amorphous InGaZnO4 (cooled at 270 K/ps), Ga atom (bonded to 4 O; 3.21 Å from the defect) at an O vacancy (charge 0; the missing O was bonded to 2 In and 1 Ga; nearest metals Ga at 1.7 Å, In at 2.0 Å, In at 2.5 Å, Zn at 2.9 Å and In at 3.0 Å)
functional: LAK on r2SCAN geometries
remark: such values missed their lab check; a learned potential made the glass
⁷¹Ga quadrupole coupling constant (C_Q): 18.4 MHz

amorphous Ga2O3, Ga atom (bonded to 5 O; 3.50 Å from the defect) at an O vacancy (charge +2; the missing O was bonded to 3 Ga; nearest metals Ga at 2.3 Å, Ga at 2.4 Å, Ga at 2.7 Å, Ga at 3.0 Å and Ga at 3.3 Å)
functional: LAK on r2SCAN geometries
remark: such values missed their lab check; a learned potential made the glass
⁷¹Ga quadrupole coupling constant (C_Q): -16.8 MHz